DFT results

zinc-blende SiGe [F$\bar{4}$3m], complex formed by the H interstitial and C on the Si site (H$_{i}$–C$_{Si}$), ordered compound, not a random alloy, M$_{tot}$(q = 0) = 1 μB, M$_{tot}$(q = -1) = 0 μB, q = -1 in a local, not global, energy minimum
functional: HISS
remark: the same atoms are lower as another defect; such values missed their lab check
vertical defect-to-conduction-band transition energy, initial charge -1: 0.44 eV
vertical photoluminescence energy for hole capture at charge -1: 0.92 eV
vertical excitation energy from the VBM to the defect level, initial charge state 0: 1.31 eV

adsorbate-free rutile-type TiO$_{2}$(110), etch step *OH + *OH → *O + H2O(g) (H2O forming from OH and a neighbouring OH; once the site has reacted with 2 HCl), 1.15 nm² slab cell
functional: ωB97M-V//r2SCAN+rVV10
remark: not checked against measurements; sensitive to the slab's thickness; the initial surface may have a lower form
reaction energy including product desorption: 2.34 eV
ΔE$_{rxn}$ before desorption of the products: 0.59 eV

GaN, complex formed by the F interstitial and S on the N site (F$_{i}$–S$_{N}$), charge 0, Cs symmetry, local vibrational mode: the 6th highest of 7, in a phonon gap
functional: r²SCAN
remark: its lab check passed, but had no case like this
harmonic frequency ω: 378 1/cm
harmonic frequency with ³⁴S substituted for ³²S at a site 2.35 Å from the defect's F: 375 1/cm

the gas-phase ligand exchange Rh(CH2CHCH2)3 + Al(N(CH3)2)3 → Rh(CH2CHCH2)2(N(CH3)2) + Al(CH2CHCH2)(N(CH3)2)2
functional: ωB97X-D3(BJ)
Δ$_{r}$S(298 K, 1 bar): 37.7 J/(mol K)
zero-point energy correction to the reaction enthalpy: -5.3 kJ/mol

the reaction SiIOCH3* → CH3O* + SiI* on Si-terminated HfSi(210) (axes b < c < a)
functional: optB88-vdW//rev-vdW-DF2
remark: the same calculation in rev-vdW-DF2 missed its lab check
energy barrier for the surface reaction from the adsorbed initial state: 0.54 eV

N dangling bond bonded to two Si, close to the interface of Si$_{3}$N$_{4}$ on polar Al$_{0.25}$Ga$_{0.75}$N faces, 3.3 Å into the amorphous Si3N4 from interface 2, the N face, (000-1), of Al0.25Ga0.75N against Si3N4, total charge 0, reaction: N• + H2 → N-H + H
functional: r²SCAN
remark: one path at one site in one model; not checked against measurements
reaction energy referenced to isolated reactants, with the products fully separated: 0.41 eV

InGaZnO4 (R3m) with Ta on 4% of the In sites (4.9×10²⁰ cm⁻³), crystal with Ga and Zn in separate layers, periodic array of neutral dopants, at the undoped r2SCAN lattice, no spin-orbit coupling
functional: LAK on r2SCAN geometries
remark: the same calculation in HSE06 missed its lab check; the Fermi level is uncertain
Fermi level position above the VBM: 2.992 eV
blue shift of the absorption edge: 1.024 eV

amorphous oxide with a metal composition of In:Ga:Zn = 5:1:6, Zn atom (bonded to 4 O; 2.35 Å from the defect) at interstitial H (charge -1; as H on metal; nearest metals Zn at 1.6 Å, In at 2.0 Å, Zn at 2.4 Å, Zn at 2.6 Å and Zn at 3.2 Å)
functional: r²SCAN
remark: such values missed their lab check; a learned potential made the glass; usually not the lowest form at this charge; includes a lasting rearrangement of the glass
C_Q(⁶⁷Zn): -18.9 MHz
asymmetry parameter η of the electric field gradient tensor: 0.15

hydroxylated m-ZrO$_{2}$($\bar{1}$11) slab with 4.5 bridge-bonded OH per nm² of surface, surface O atom (bonded to H and Zr, and to Si of the adsorbate; 0.4 Å above the adsorbate-free surface's top heavy atom) beside intact adsorbed SiHCl3, adsorbed at an areal density of 0.75/nm²
functional: r2SCAN ΔSCF on r2SCAN+rVV10 geometries
remark: its lab check passed, but had no case like this; at best metastable, as a reacted form is lower; a bond of the surface opens
E$_{B}$(O 1s) (adsorbate-free surface E$_{vac}$ = 0, calibrated to one experimental line): 537.08 eV
binding energy offset of the oxygen 1s photoemission peak from the substrate's own peak: 2.42 eV
O 1s XPS shift due to initial-state effects, measured from the substrate's own peak: 1.05 eV
ΔBE_final(O 1s) vs. substrate peak: 1.37 eV

alpha-quartz GeO2 [P3121], Mg on Ge's site, charge +1, spin 3/2, about C2 symmetry
functional: PBEsol on HSE06 geometries
remark: a lower, rearranged state exists; the ground state is unsure
spin population summed over all Ge atoms: -0.04 electrons
spin population summed over all Mg atoms: -0.01 electrons
spin population summed over all O atoms: 3.05 electrons

HfO$_{2}$, O primary knock-on atom (PKA), baddeleyite, monoclinic, a < b < c, β = 99°, PKA with 4 Hf nearest bonded neighbours, 192 atoms, 0 K, PKA [-0.2 -0.29 -1], angle to a bonded-neighbour direction 33°, impact parameter 0.9 Å relative to the O atom 2.5 Å ahead, E$_{R}$ = 42.8 eV, single trajectory
functional: PBEsol on r2SCAN geometries
remark: not checked against measurements
trajectory maximum of E$_{pot}$ − E$_{pot}$(perfect crystal): 28.39 eV

magnesium- and zirconium-codoped wurtzite AlN, with 16.7% and 16.7% of cation sites occupied, respectively, (0001) epitaxial film, -3% biaxial strain, alloy modeled by one Al$_{32}$Mg$_{8}$Zr$_{8}$N$_{48}$ SQS, polarization reversal of 48 formula units along the lowest path found without constraints
functional: LDA
remark: not checked against measurements
ferroelectric switching barrier: 66.8 meV per formula unit

clean Rh(111), ordered monolayer of the thiol C6H6S (R-SH → RS* + ½ H2, R = phenyl), grafting density 4.02 molecules/nm², 2 per simulation cell
functional: rev-vdW-DF2
remark: this kind of calculation missed its lab check; such tilts were far too large; a ring has leant over, and binds through its carbons
tail tilt ⟨θ⟩ from the surface normal: 44.5 °

Ga on As's site near the interface of Al2O3 on cation-terminated In0.5Ga0.5As(001), 4.7 Å into the In0.5Ga0.5As from interface 2, the lower cation-terminated (001) face of In0.5Ga0.5As against Al2O3, at a site bonded to 2 Ga + 2 In
functional: HISS
remark: one site in one model; one charge is only metastable; not converged with the cell's size; the same calculation in HSE06 missed its lab check
+2/+1 trap level above the In$_{0.5}$Ga$_{0.5}$As valence band edge: -0.14 eV

gaseous Ta(SiH3)(CO)4
functional: r2SCAN-D4//ωB97X-D3(BJ)
E(triplet) − E(singlet): 52.0 kJ/mol

OH⁻-induced Ge–Ge cleavage of Ge(GeH$_{3}$)$_{2}$F-GeH$_{3}$ in water (cluster model for Ge), 3 added explicit waters, c(etchant) = 1 mol/L, along the associative path
functional: ωB97M-V/C-PCM//B3LYP-D4
remark: this method missed its lab check; ωB97M-V's barriers for Ge and SiGe are far above those from measured etch rates
effective activation Gibbs energy at 25 °C (maximum rise above the lowest preceding minimum, reactants included): 85.9 kJ/mol
log10 of the pseudo-first-order Eyring rate constant per bond in s⁻¹ at 25 °C and 1 mol/L etchant: -2.3

gaseous W(CO)5(PMe3), name: pentacarbonyl(trimethylphosphine)tungsten
functional: ωB97X-D3(BJ)
ZPE: 4.288 eV

alpha-Al2O3 [R-3c], Ir on Al's site, charge -3, spin 1/2, about C1 symmetry, nucleus: O with 4 Al at 1.84 to 2.02 Å, 2.76 Å from the atom with the most spin
functional: HSE
remark: this charge is never the stable one
¹⁷O A-tensor eigenvalue of smallest magnitude: -68.0 MHz
intermediate-magnitude principal value of the ¹⁷O hyperfine tensor: -68.1 MHz
¹⁷O principal hyperfine coupling constant (largest in magnitude): -96.0 MHz
core-polarization contribution to the ¹⁷O isotropic hyperfine coupling constant: 6.41 MHz

the reaction Pt(MeCp)* → Pt(cyclo[C(CH2)CHCHCHCH])* + H* on Pt(111)
functional: harmonic transition-state theory on RPBE//rev-vdW-DF2
remark: an adsorbate's ring lies on the surface, and has nearly left its metal; the barrier may be too low, as DFT didn't follow the whole path
log₁₀(k_−1/s⁻¹), reverse step, per site with θ = 1 for each reacting adsorbate, T = 300 °C: 12.5

the first transition state in the aqueous cleavage of the In-O bond of InF2(H2O)-OIn(OH)2(H2O) (a cluster model of In2O3) by H3PO4, 3 further explicit waters, etchant at 1 mol/L, a path on which the metal first binds the new group; at this point: In-O forms
functional: B3LYP-D4/C-PCM
In(central)–O(leaving) bond length: 2.105 Å
magnitude of the imaginary frequency ν‡: 76 1/cm
indium–oxygen separation along the forming bond: 2.921 Å
forming bond–leaving group bond angle: 80 °

outward hopping of F atoms at the CoSi$_{2}$(110) surface with Co/Si termination, initial state: most stable site 2.15–4.3 Å deep, final state: most stable subsurface site down to 2.15 Å, moving atom: the most weakly adsorbed of 4 F per cell (4.9 nm⁻²), others remain adsorbed
functional: BEEF-vdW on rescaled rev-vdW-DF2 geometries
remark: not checked against measurements; metastable, as a structure with another adatom moved lies lower
effective barrier for the overall process, ZPE not included: 0.84 eV

fluorinated bixbyite-phase Y$_{2}$O$_{3}$(111), surface F density 9.3 nm⁻², etch step *YF3 + HF(g) → *YF3-F + H (on 1 O), where F is shared with Y (HF splitting its H-F bond), A$_{cell}$ = 1.94 nm²
functional: r2SCAN+rVV10
remark: not checked against measurements; the surface has many forms, and lower ones may exist
reaction barrier measured from the adsorbed initial state: 0.95 eV
transition state energy E$_{TS}$ referenced to the free reactants: 0.07 eV
reverse activation energy: 0.17 eV

GaAs [F$\bar{4}$3m], interstitial lithium at the 90° Shockley partial with an gallium core, Burgers vector 1/6⟨112⟩, line along ⟨110⟩, glide plane (111), core structure: glide set, with the double-period reconstruction, one defect per 16.0 Å of line
functional: r²SCAN
remark: this method missed its lab check in Si; includes the potential of a charged line, which depends on the cell
dislocation binding energy of the defect with charge +1, positive if attractive: 0.59 eV

Zn$_{4}$SeS$_{3}$ [P$\bar{4}$3m], O interstitial (O$_{i}$), ordered structure, atoms exchanged with the bulk elements
functional: HSE
remark: a lower state may be missing; not checked against measurements
E$_{form}$ (E$_{F}$ at midgap): 0.29 eV
preferred defect charge q with the electron chemical potential at mid-gap: 0.00 e
formation energy in the +2 charge state with the Fermi level at the valence band maximum: -0.13 eV
formation energy in the +1 charge state with the Fermi level at the valence band maximum: -0.03 eV
formation energy in the 0 charge state with the Fermi level at the valence band maximum: 0.29 eV
formation energy in the -2 charge state with the Fermi level at the valence band maximum: 4.08 eV